DFT results

When SrCuVF7 (C2) is calculated with r²SCAN, the total magnetic moment per atom is 0.10 μB/atom.
When Mg2ZnCl6 (C2/m) (+1% biaxial strain parallel to (100)) is calculated with PBE+D3(BJ), the minimum optical phonon frequency ω_min at the Γ point (imaginary modes negative) is 77.62 cm⁻¹, the ε∞ (isotropic average) is 3.067 and the directionally averaged long-wavelength refractive index is 1.751.
We ran PBEsol on RbMg4ScAs4 (P2/m) and found that its lattice constant a is 7.058 Å, its unit-cell edge length b is 4.322 Å, its cell length c is 7.648 Å, its ρ_calc is 3.753 g cm⁻³, its average nearest-neighbor distance is 2.686 Å and its lattice parameter β (conventional cell) is 90.58 °.
We ran PBE on FeSi-type RuSi (remark: without LO-TO splitting) and found that its highest-frequency Γ mode without LO–TO splitting is 435 cm⁻¹.
When Pd2Ni3 (Immm) (nonmagnetic calculation) is calculated with LDA (remark: doubtful), the electronic density of states near the Fermi level (within about 0.4 eV) is 1.937 states/eV per atom.
When Ta3Ti5Si8 (Pmm2) is calculated with PBEsol (remark: doubtful: it includes the strain energy of another functional's geometry), the E_f is -0.49 eV atom⁻¹.
When WPtS2Se2 (C2/m) is calculated with rVV10, the electronic density of states near the Fermi level (within about 0.2 eV) is 0.482 states/eV per atom.
We ran r²SCAN on LiSrV2O6 (Cmmm) and found that its maximum local spin moment is 0.580 μ_B.
We ran PBE on Ba2Zr2N3F3 (P4mm) (-0.5% biaxial strain parallel to (001)) and found that its mean atomic volume is 17.5 Å3/atom.
When FeCoPtNi (Pmmm) is calculated with EAM (force field), the bulk modulus B0 is 185 GPa.
When body-centered cubic Ag is calculated with PBE (remark: doubtful), the electronic density of states near the Fermi level (within about 0.2 eV) is 0.288 states/eV per atom and the structural energy difference ΔE relative to the fcc phase is 38.95 meV atom⁻¹.
When Ge2InGaTe5 (P3m1) (-1% biaxial strain parallel to (0001)) is calculated with rev-vdW-DF2 (remark: doubtful: the k-mesh, or the interpolation on it, may be too coarse), the electronic density of states near the Fermi level (within about 0.2 eV) is 0.378 states/eV per atom.
We ran revPBE on Sn2CGe (R3m) and found that its electronic density of states near the Fermi level (within about 0.2 eV) is 0.179 states/eV per atom.
When an ultrathin sheet of ordered SbBrCl0.5I1.5 is calculated with PBEsol+D3, the E_f is -0.80 eV atom⁻¹.
When Mn3Co3Ga2N2 (Pmmm) (-1% biaxial strain parallel to (100)) is calculated with PBEsol, the total magnetic moment per atom is 0.18 μB/atom.
We ran PBE on ordered PbS0.75Se0.25 (Cmmm) (+1.5% biaxial strain parallel to (001)) and found that its lattice constant a is 8.703 Å, its unit-cell edge length b is 12.31 Å, its cell length c is 4.240 Å, its ρ_calc is 7.343 g cm⁻³, its average nearest-neighbor distance is 3.028 Å and its min. Se–1NN distance is 3.080 Å.